Within HSE06, Nb5Pd (space group Cmmm) ((010) biaxial strain, ε = +2%) is found to have a N(E) within ~0.2 eV of EF of 0.679 states/eV per atom, an E_strained − E_unstrained of 10.79 meV atom⁻¹ and an average in-plane normal stress (+ tensile, − compressive) of 4.797 GPa. Ti2CuPdGa2 (space group P-6m2) was studied in PBEsol, where its N(E) within ~0.2 eV of EF equals 0.757 states/eV per atom, its Hill-averaged shear modulus GH equals 67.33 GPa, its Hill-averaged Young's modulus equals 175.4 GPa, its elastic modulus C11 equals 278.0 GPa, its elastic modulus C12 equals 116.0 GPa and its elastic modulus C13 equals 89.07 GPa. HfRe (space group Pm-3m) (cell parameters taken from TiRe) was studied in vdW-DF3-opt2, where its N(E) within ~0.2 eV of EF equals 0.534 states/eV per atom and its Fermi-surface average of vF equals 9.202 10⁵ m/s. Within MS-PBEl, La2CdCuSi2 (space group P-6m2) is found to have a N(E) within ~0.2 eV of EF of 0.766 states/eV per atom. Within MGGAC, NiZnTe (space group F-43m) is found to have a N(E) within ~0.2 eV of EF of 0.236 states/eV per atom and a Fermi-surface average of vF of 4.512 10⁵ m/s. Within rMS-RPBEl, Au2AgIn2Sn (space group P-4m2) (-2.25% biaxial strain in the (001) plane, other dimensions held) is found to have a N(E) within ~0.2 eV of EF of 0.344 states/eV per atom and an average in-plane normal stress (+ tensile, − compressive) of -3.845 GPa. SrCa3Ge4 (space group Cm) (+2% strain along [100], no Poisson relaxation) was studied in HSE06, where its N(E) within ~0.2 eV of EF equals 0.300 states/eV per atom, its E_strained − E_unstrained equals 2.709 meV atom⁻¹ and its uniaxial tensile stress (negative in compression) equals 1.721 GPa. Within SCAN, bcc vanadium metal (initialized in the R-3m phase) is found to have a N(E) within ~0.2 eV of EF of 1.730 states/eV per atom, a Fermi-surface average of vF of 4.094 10⁵ m/s and an energy relative to bcc of 2.29 meV atom⁻¹. Within PBEsol, Mg2Sc3Cu (space group P4/mmm) is found to have a N(E) within ~0.2 eV of EF of 1.009 states/eV per atom, a Drude ħω_p (rms average over x, y and z) of 3.305 eV, a free-carrier plasma energy in the ab plane of 3.707 eV, a bare c-axis plasma frequency ωp,c of 2.297 eV, a direction-averaged ρλ of 16.10 10⁻¹⁶ Ω m² and a basal-plane resistivity scaling figure of merit (ρ0λ) of 13.06 10⁻¹⁶ Ω m². Within r2SCAN, Ge7C (space group Amm2) (+1.6% biaxial strain in the (001) plane) is found to have a N(E) within ~0.2 eV of EF of 0.106 states/eV per atom, an E_strained − E_unstrained of 4.715 meV atom⁻¹ and an average in-plane normal stress (+ tensile, − compressive) of 2.280 GPa. alpha-TiAu (uniaxial strain ∥ [001]: +2.4%) was studied in HSE06, where its N(E) within ~0.2 eV of EF equals 0.385 states/eV per atom, its Fermi-surface average of vF equals 5.782 10⁵ m/s, its E_strained − E_unstrained equals 3.249 meV atom⁻¹ and its uniaxial tensile stress (negative in compression) equals 2.340 GPa. Within PBEsol, tantalum(II) oxide (space group R-3m) is found to have a N(E) within ~0.2 eV of EF of 0.424 states/eV per atom and a Fermi-surface average of vF of 7.858 10⁵ m/s. Within PBEsol, Sc4AsSe3 (space group Cmmm) is found to have a N(E) within ~0.2 eV of EF of 0.472 states/eV per atom, a Hill-averaged shear modulus GH of 50.41 GPa, a Hill-averaged Young's modulus of 127.3 GPa, a Poisson's ratio (Voigt–Reuss–Hill average) of 0.262, a polycrystalline longitudinal sound velocity of 5.499 km s⁻¹ and a transverse acoustic velocity vT in polycrystalline form of 3.122 km s⁻¹. Y2Pt2Ag (space group Immm) (cell parameters taken from Y2Pt2Cu) was studied in r²SCAN+rVV10 (remark: doubtful: the average over energy may be far from the value at the Fermi level itself, and can even change the other way), where its N(E) within ~0.2 eV of EF equals 0.529 states/eV per atom. ZrTiAu (space group Imma) (cell parameters taken from ZrTiIr) was studied in vdW-DF2, where its N(E) within ~0.2 eV of EF equals 1.405 states/eV per atom. Within r2SCAN, Ge4Si3C (space group Pm) ((100) biaxial strain, ε = -2.4%) is found to have a N(E) within ~0.2 eV of EF of 0.113 states/eV per atom, an E_strained − E_unstrained of 14.94 meV atom⁻¹ and an average in-plane normal stress (+ tensile, − compressive) of -5.487 GPa.